BaCaPt2Sn2 [P-3m1] / r²SCAN / volume: 25.8 Å³ per atom
K6Pb2O5 [P-1] / r²SCAN / volume: 22.8 Å³ per atom
SrAsH [R3m] / r²SCAN / volume: 22.4 Å³ per atom
C18H16BrNO4 [P21] / r2SCAN+rVV10 / volume: 10.0 Å³ per atom
BaPt3In4 [R-3m] / r²SCAN / volume: 25.2 Å³ per atom
MnNi5Sb [P4/mmm] / r²SCAN / volume: 13.1 Å³ per atom
Y6C3Te [P21/m] / r²SCAN / volume: 22.1 Å³ per atom
MoNi4Pt5 [P4/mmm] / r²SCAN / volume: 13.5 Å³ per atom